DFT results

Task: estimate the r2SCAN+rVV10 result for the band of the O-H stretch of hydrogen-bonded OH bonded to Si (the 3rd highest in wavenumber of 4 such; one mode per cell) at the reacting site before the step Si-O-H* + HfCl4 → Si-O-HfCl3* + HCl (earlier: SiCl4 binds at O-H and loses Cl as HCl, then H2O replaces the grafted group's Cl with OH, releasing HCl (three times)) on α-cristobalite SiO2(101) slab bearing 4.9 single silanols (≡Si-OH) per square nanometer of surface (1.6 nm² cell) (remark: such values missed their lab check in r2SCAN+rVV10).
Answer: wave number (harmonic) 3493 1/cm and harmonic wavenumber with deuterium substituted for hydrogen 2544 1/cm